First-principles data

Task: estimate the SCAN result for BaAl2V2O8 (P-3, trigonal) (remark: doubtful: it includes the strain energy of another functional's geometry).
Answer: E_f -3.0 eV per atom

Q: What does r2SCAN+D3(BJ) give for AuGaCl4 (P-1, triclinic)?
A: The conduction-band effective mass is 0.68 m₀.

Task: estimate the DFT-r2SCAN result for CrRu2 (C2/m) (-2.4% biaxial strain in the (001) plane).
Answer: calculated E_gap 0.0 eV

Q: What does M06-2X give for 3R-tungsten disulfide (+1.5% uniaxial strain along [1-100])?
A: The calculated E_gap is 3.6 eV.
When unstrained WS2 (3R, R3m) is measured, the optical gap is 2.07 eV.

Task: estimate the SevenNet-0 (machine-learned potential) result for SrCaAu2F8 (I422, tetragonal).
Answer: E_f -2.4 eV per atom

Q: What does r2SCAN+SOC give for Au3Cu7 (C2/m)?
A: The DOS within ~0.2 eV of EF is 0.277 states/eV per atom.

Q: What does DFT-PBEsol give for CaCuOS (P4/nmm, tetragonal)?
A: The calculated E_gap is 0.0 eV.

Q: What does PBEsol+DMFT give for CrNi6As (P4/mmm, tetragonal) (on the lattice of CrNi6Sb)?
A: The maximum dynamically screened moment of a d shell in the paramagnetic state is 3.332 μ_B and the maximum equal-time d-shell moment is 3.635 μ_B.

Q: What does r2SCAN-L give for Na3Mn2BiO6 (C2/m) (at 15 GPa)?
A: The magnetic moment is 0.0 Bohr magnetons per atom.

Task: estimate the DFT-r2SCAN result for Cs4Rb4ZnHgBi4 (C2/m) (at 1.5 GPa) (remark: doubtful).
Answer: hole effective mass (harmonic mean over directions) 1.088 m₀

Task: estimate the PBEsol+D3(BJ) result for CuInSbSe4 (Imma, orthorhombic).
Answer: DOS within ~0.4 eV of EF 0.397 states/eV per atom

Task: estimate the DFT (LDA) result for Al2SbBi (P-4m2, tetragonal).
Answer: volume 30 Å³ per atom

Q: What does DFT-HSE06 give for Cs2ZnClI3 (Immm, orthorhombic)?
A: The conduction-band effective mass is 0.47 m₀.

Q: What does DFT (LDA) give for RuCo3GeSi3 (R3, rhombohedral) (-1% biaxial strain in the (0001) plane)?
A: The volume is 11 Å³ per atom.

Task: estimate the HSE06+D3 result for Hf3Br2Cl4 (P3m1, trigonal) (-2.25% biaxial strain in the (0001) plane).
Answer: conduction-band effective mass 0.51 m₀

Task: estimate the DFT-PBEsol result for CsRbVF2Br4 (I-4m2, tetragonal).
Answer: volume 30 Å³ per atom

Q: What does DFT-HSE06 give for Sn3Pb5O8 (Cm)?
A: The density ρ is 7.896 g cm⁻³, the average distance from each atom to its closest neighbor is 2.179 Å, the length of lattice vector a is 11.40 Å, the b lattice parameter is 9.147 Å, the c lattice constant is 8.129 Å and the lattice parameter β (conventional cell) is 131.1 deg.

Task: estimate the LDA (VWN) result for Ge2MnSe4 (C2/m, monoclinic) (spins up-up-down).
Answer: magnetic moment 0.1 Bohr magnetons per atom

Task: estimate the DFT-PBEsol result for WSI4 (P-1, triclinic).
Answer: calculated E_gap 0.6 eV

Q: What does DFT-PBEsol give for CaGaSn (P6_3/mmc, hexagonal) (at 2 GPa)?
A: The volume is 24 Å³ per atom.

Q: What does DFT-r2SCAN give for NpNi2Ge2 (I4/mmm)?
A: The magnetic moment is 0.0 Bohr magnetons per atom.

Q: What does PET-OMat-S (machine-learned potential) give for WNi3 (Pmmn, orthorhombic)?
A: The volume is 12 Å³ per atom.

Task: estimate the DFT-PBEsol result for pyrochlore Y2V2O7 (at 6 GPa).
Answer: magnetic moment 0.2 Bohr magnetons per atom

Q: What does HSE12s give for NbFe6Ge4Si2 (P6/mmm)?
A: The magnetic moment is 0.0 Bohr magnetons per atom.